Simulation summary

Compound & Symmetry & Theory & Result \\
\hline
Sc2BiN & P4/nmm, no. 129 & DFT (r2SCAN) & ⟨q_Bader⟩(Sc) 1.71 e; ⟨q_Bader⟩(Bi) -1.52 e; ⟨q_Bader⟩(N) -1.89 e \\
La6GaSb2 & P-62m, no. 189 & r2SCAN+rVV10 & ⟨q_Bader⟩(La) 0.93 e; ⟨q_Bader⟩(Ga) -1.90 e; ⟨q_Bader⟩(Sb) -1.86 e \\
La2CoAg & Amm2, no. 38 & DFT (r2SCAN) & ⟨q_Bader⟩(La) 1.16 e; ⟨q_Bader⟩(Co) -1.14 e; ⟨q_Bader⟩(Ag) -1.18 e \\
BaZrCl6 & C2/c, no. 15 & r2SCAN+rVV10 & ⟨q_Bader⟩(Ba) 1.63 e; ⟨q_Bader⟩(Zr) 2.44 e; ⟨q_Bader⟩(Cl) -0.68 e \\
η-Ti3N2 & - & DFT (r2SCAN) & ⟨q_Bader⟩(Ti) 1.22 e; ⟨q_Bader⟩(N) -1.84 e \\
Ca2CuSi & P21/m & DFT (r2SCAN) & ⟨q_Bader⟩(Ca) 1.33 e; ⟨q_Bader⟩(Cu) -1.09 e; ⟨q_Bader⟩(Si) -1.57 e \\
PtInS & Pmn21 & DFT (r2SCAN) & ⟨q_Bader⟩(Pt) -0.34 e; ⟨q_Bader⟩(In) 0.91 e; ⟨q_Bader⟩(S) -0.56 e \\
ZnSnSi2O6 & C2/c, no. 15 & DFT (r2SCAN) & ⟨q_Bader⟩(Zn) 1.38 e; ⟨q_Bader⟩(Sn) 1.47 e; ⟨q_Bader⟩(Si) 3.34 e; ⟨q_Bader⟩(O) -1.59 e \\